Calculated properties

native copper oxide modeled as Cu2O(100) with 5.6 bridging OH nm⁻², WCl5 adsorbed, 1.43 nm² cell by transition-state theory on HSE06-D3(BJ)//r²SCAN+rVV10 (remark: not checked against measurements; a lower, reacted state exists; an electron probably moves on adsorption; includes a rearrangement of the surface; its electronic state is in doubt) → activation energy for molecular desorption from the Arrhenius equation at 250 °C 1.94 eV, log10(k_des/s⁻¹) for molecular desorption at 150 °C -5.5, log10(k_des/s⁻¹) for molecular desorption at 250 °C -1.1, log10(k_des/s⁻¹) for molecular desorption at 350 °C 1.9, log10(k_des/s⁻¹) for molecular desorption at 450 °C 4.0
4H-SiC in P63mc, hexagonal, Cl–F defect pair (Cl_C–F_i), 4H polytype, charge 0, on the C site with 4 Si at 1.88 to 1.90 Å by r²SCAN (remark: such values missed their lab check) → initial-state C 1s BE shift vs. pristine bulk (one atom, 3.6 Å from defect center) -0.13 eV, initial-state C 1s BE shift vs. the perfect crystal (avg. of 2 atoms, 3.7 Å from defect center) 0.37 eV, initial-state C 1s BE shift vs. pristine bulk (one atom, 3.9 Å from defect center) 0.25 eV